First-principles data

B3LYP-D4/C-PCM predicts that the third transition state in the aqueous cleavage of the Ge-Si bond of Ge(OSiH3)2(SiH3)-SiH3 (a cluster model of SiGe under its native oxide) by F⁻ (3 further explicit waters, etchant at 1 mol/L, associative path; at this point: H transfer) has a Ge-Si distance (bond to the leaving group) of 4.217 Å and a magnitude of the imaginary frequency of 718 cm-1.
HSE06 on r²SCAN geometries predicts that a single O vacancy at the (0001) deformation fault (I2) in ZnO (zinc oxide) (P63mc, no. 186) (defect charge of 0) (remark: not checked against measurements) has a segregation energy (on the site nearest the fault plane, negative if bound) of -0.004 eV and a segregation energy (on the lowest site near the fault, negative if bound) of -0.005 eV.
r²SCAN+rVV10 predicts that a MgO(100) slab with 17.0 HF per nm² adsorbed on its originally bare surface (1.41 nm² surface cell) (remark: a rebuilt layer, which a real surface needn't reach) has a mean Bader charge before the modification (surface Mg bonded to 1 F of the added atoms) of 1.74 e, a mean Bader charge after the modification (surface Mg bonded to 1 F of the added atoms) of 1.75 e, a mean length of the intact back bonds to O before the modification (surface Mg bonded to 1 F of the added atoms) of 2.102 Å and a mean length of the intact back bonds to O after the modification (surface Mg bonded to 1 F of the added atoms) of 2.108 Å.
HSE06 on r²SCAN geometries predicts that an extra Zn atom in amorphous MgAl2O4 (charge 0, mean over cells' lowest sites) (remark: not checked against measurements; a learned potential made the glass) has a solution energy (against a free Zn atom) of 0.98 eV.
transition-state theory on r²SCAN+rVV10 predicts that the reaction [C4H9N]H* + Hf(NMe2)4 → [C4H9N]Hf(NMe2)3* + HNMe2 (Hf(NMe2)4 = tetrakis(dimethylamido)hafnium) at a full inhibitor layer of butylamine (bound by BuNH2 → C4H10N* + ½ H2; 6.1 per nm²), less one molecule per cell, on W (110), bare (1.48 nm² supercell, gas pressure 10 Pa) (remark: not checked against measurements; from a constrained structure, not a true saddle; the final products' energy is unknown; with estimated vibrations) has a log10 of the net rate per site in s⁻¹, ignoring competing reactions (150 °C) of -80.8, a log10 of the net rate per site in s⁻¹, ignoring competing reactions (250 °C) of -66.7 and a log10 of the net rate per site in s⁻¹, ignoring competing reactions (350 °C) of -57.0.
r2SCAN meta-GGA predicts that a B vacancy in cubic boron arsenide (F-43m, no. 216) (total spin moment of 3 μB in the 0 charge state and 2 μB in the -1 charge state) (remark: the spin is unsure; this method missed its lab check) has a transition level above valence band (0/-1) of 0.43 eV and a transition level below conduction band (0/-1) of 0.95 eV.
transition-state theory on rev-vdW-DF2//r²SCAN+rVV10 predicts that the reaction O-[C4H12NSi]* + MoCp2H2 → O-MoH(C5H5)2* + [C4H12NSi]H (MoCp2H2 = bis(cyclopentadienyl)dihydridomolybdenum) at a full inhibitor layer of bis(dimethylamino)dimethylsilane (bound by SiMe2(NMe2)2 + H* → SiC4H12N* + C2H7N; 2.1 per nm²) on amorphous SiO2 surface with an OH density of 4.1 nm⁻² (1.45 nm² supercell, gas pressure 10 Pa) (remark: not checked against measurements; from a constrained structure, not a true saddle; one patch of a glass that a learned potential made; the slab has a lower form; with estimated vibrations) has a log10 of the net rate per site in s⁻¹, ignoring competing reactions (150 °C) of -38.5, a log10 of the net rate per site in s⁻¹, ignoring competing reactions (250 °C) of -31.3 and a log10 of the net rate per site in s⁻¹, ignoring competing reactions (350 °C) of -26.3.
ωB97X-D3(BJ) predicts that the complex between the products MoOCl3 and SiCl(OSiH3)3 of the gas-phase reaction of MoOCl4 with Si(OSiH3)3 (doublet; second reactant: a molecular model of an E′ centre, which is a threefold Si with an unpaired electron; surface modeled: silica) has an entropy at 298 K and 1 bar relative to the separated reactants of -222.9 J/(mol K), a Mo-O distance (additional bond between the two reactants) of 2.44 Å, a Mo-O Mayer bond order (additional bond between the two reactants) of 0.14, a total Hirshfeld charge on the first reactant's atoms of -0.18 e and a net spin population on the first reactant's atoms of 0.99.
RPBE ΔSCF on r²SCAN+rVV10 geometries predicts that a surface Ru atom (bonded to 9 Ru, and to S of the adsorbate; level with the adsorbate-free surface's top heavy atom) beside reacted MeSO3H (split into CH3O2S (on Ru) and OH (on Ru)) on bare (0001)-oriented ruthenium surface (surface coverage 0.99 nm⁻²) (remark: its lab check passed, but had no case like this; other products may be lower) has a core-level Ru 3d5/2 binding energy (from the Fermi level, calibrated to one measured line) of 279.71 eV and a core-level Ru 3d5/2 binding-energy shift (relative to the substrate's own line) of -0.29 eV.
PBE0-D3(BJ)//ωB97X-D3(BJ) gives the gas-phase dissociative ionization e⁻ + c-C5F10 → C5F9⁺ (SMILES F[C]1C(F)(F)C(F)(F)C(F)(F)C1(F)F) + F + 2 e⁻ (parent molecule: decafluorocyclopentane) a thermochemical threshold energy at 0 K of 14.71 eV.
LAK on r²SCAN geometries gives an In atom (neighbours O at 2.11, 2.13, 2.14, 2.17, 2.24 and 2.26 Å; nearest metal In at 2.98 Å; 3.39 Å from the defect) at interstitial H (charge 0; as H on metal; nearest metals Zn at 1.7 Å, Zn at 2.3 Å, Zn at 2.9 Å, Ga at 3.1 Å and In at 3.4 Å) in amorphous InGaZnO4 with a low mass density of 5.24 g cm⁻³ (remark: a learned potential made the glass; this form is never the stable one in HSE06) a net s spin on the atom (in its PAW sphere) of -0.001 electrons, a net p spin on the atom (in its PAW sphere) of -0.001 electrons and a net d spin on the atom (in its PAW sphere) of 0.000 electrons.
scalar-relativistic PBE0 predicts that an isolated neutral Br–Zr atom pair (lowest electronic state found, relative to the separated-atom limit) (remark: not checked against measurements) has an interaction energy (1.3 Å apart) of 53.43 eV, an interaction energy (1.4 Å apart) of 34.79 eV, an interaction energy (1.5 Å apart) of 21.85 eV, an interaction energy (1.6 Å apart) of 13.00 eV, an interaction energy (1.8 Å apart) of 2.819 eV and an interaction energy (2 Å apart) of -1.793 eV.